DFT results

the reaction of [TiOCl2(H2O)3] with H⁺ and Cl⁻ in water to give [TiCl3(OH)(H2O)2] and H2O was studied in PBE0-D3(BJ)/SMD//B3LYP-D4 with no outer waters and a literature proton hydration energy (remark: not checked against measurements, and ωB97M-V/SMD's mean absolute error on binding constants is 8.1 log units; a structure keeps a stray imaginary mode), where its log10(Keq) at T = 25 °C equals 6.2.
Within ωB97M-V without VV10//ωB97X-D3(BJ), gaseous SbO2(OH) (name: hydroxodioxoantimony) (remark: not checked against measurements) is found to have a rotationally averaged electronic polarisability in the static limit of 7.09 Å^3.
Within transition-state theory on rev-vdW-DF2//r2SCAN+rVV10, the reaction O-H* + MoCl5 → O-MoCl4* + HCl at a full inhibitor layer of hexanethiol (bound by HexSH + OH* → C6H13S* + H2O; 4.5 per nm²), less one molecule per cell, on amorphous Al2O3 film surface with an areal OH density of 7.2/nm² (surface cell area 1.11 nm², p = 10 Pa) (remark: not checked against measurements; one patch of a glass that a learned potential made; the slab has a lower form; with estimated vibrations) is found to have a decadic logarithm of the rate coefficient in s⁻¹ for reaction out of the adsorbed state at 400 °C of -0.5.
Within PBEsol, P42/nmc tetragonal HfO2, La on 6.25% of cation sites, compensating O vacancies on 1.56% of O sites (on a (111) polar-phase template at -3% epitaxial strain, in its own energetically favored orientation, one Hf30La2O63 quasirandom configuration) (remark: the same calculation in r2SCAN+rVV10 missed its lab check; the tetragonal cell is distorted, and is tetragonal only on average) is found to have a mean static k value at fixed strain of 34.7, a static relative permittivity perpendicular to the film plane, strain held fixed, 4-fold axis inclined about 55° to the normal of 44.7, an ε_min^S (static, smallest principal value) of 27.0, a second-largest principal static permittivity at constant strain of 28.0 and a maximum principal static dielectric constant, strain-clamped of 49.0.
Within r2SCAN-D4//ωB97X-D3(BJ), dissociative electron capture by gaseous LaI2(OH) to form the LaI2⁻ anion and neutral OH (remark: not checked against measurements) is found to have a thermochemical threshold Eth(0 K) of 3.95 eV.
the reaction 3 Al(CH3CH(CH2)CH3)3(g) + RhF6(g) → RhAl(s) + 2 AlF3(g) + 9 CH3C(CH2)CH3(g) + 9/2 H2(g) was studied in rev-vdW-DF2 (remark: this method missed its lab check, putting depositions too far uphill), where its reaction energy (electronic) equals -10.64 eV, its ΔG at 200 °C with each gas at 1 bar equals -20.13 eV, its ΔG at 300 °C with each gas at 1 bar equals -21.82 eV and its ΔG at 400 °C with each gas at 1 bar equals -23.52 eV.
Within r2SCAN-D4//ωB97X-D3(BJ), the gas-phase oxidative addition Rh(Me-amd)(CO)2 + H2 → RhH2(Me-amd)(CO)2 (Me-amd: N,N'-dimethylacetamidinate) (remark: the same calculation in ωB97M-V missed its lab check on transition metals' reaction enthalpies) is found to have an enthalpy change from reactants to products at 298 K of 32.2 kJ/mol.
An In atom (bonded to 5 O; 3.10 Å from the defect) at interstitial H (charge +1; as a hydroxyl; nearest metals Zn at 2.5 Å, Zn at 2.5 Å, In at 2.8 Å, In at 2.9 Å and In at 3.1 Å) in amorphous In-Zn-O with In:Zn = 1:1 was studied in LAK on r2SCAN geometries (remark: such values missed their lab check, which had only other elements; a learned potential made the glass), where its ¹¹⁵In NMR quadrupolar coupling parameter C_Q equals 240 MHz.